Calculated properties

With r²SCAN (VASP, free layers: 2, k points: 20, layers: 4), we obtain for an O-covered Ir monolayer on Ir/Rh(111) under a strain of -3.7% a O adsorption energy at 1/4 ML of -1.52 eV.
With r²SCAN (VASP, free layers: 2, layers: 4), we obtain for the +3%-strained Mo(1 ML)/Pt(111) surface with adsorbed oxygen a O adsorption energy at 1/4 ML of -4.69 eV and a upright O vibration at 1/4 ML of 505 cm⁻¹.
Calculations on O* on Cr_ML/Mo/Cr(110) with the mean of r²SCAN and BEEF-vdW (remark: a layer is far from its own lattice) yield a O adsorption energy at 1/4 ML of -4.71 eV, a O adsorption energy from 1/4 to 1/2 ML of -3.84 eV and an energy of swapping the top two layers under oxygen of 0.15 eV/atom.
With the mean of r²SCAN and BEEF-vdW, we obtain for O/Sc(0001) (ε = -2%) a O adsorption energy at 1/4 ML of -6.39 eV, a O adsorption energy from 1/4 to 1/2 ML of -6.39 eV, a O adsorption energy from 1/2 to 1 ML of -6.41 eV, a change in work function at 1/4 ML of 0.04 eV, a upright O vibration at 1/4 ML of 312 cm⁻¹ and an energy of swapping the top two layers under oxygen of 0.00 eV/atom.